Simulation summary

Q: What does r2SCAN+rVV10 give for a surface Ti atom (bonded to 6 Si, and to O and N of the adsorbate; 0.1 Å above the adsorbate-free surface's top heavy atom) beside intact adsorbed NO on clean C54 TiSi2(001) surface (coverage 0.64 per nm²) (remark: the thin slab distorts; the surface is metastable, as it has a lower form; at best metastable, as a reacted form is lower)?
A: The length of the shortest titanium–silicon bond is 2.64 Å, the length of the longest titanium–silicon bond is 2.84 Å, the Ti(surface)-O(adsorbate) bond distance is 1.93 Å and the Ti(surface)-N(adsorbate) bond distance is 2.09 Å.